Calculations on Ga3 O4 [C2/m] with r²SCAN yield a net magnetic moment of 0.00 μB per atom.
Calculations on B3ON2F [Cm] with r2SCAN+rVV10 yield a net magnetic moment of 0.00 μB per atom.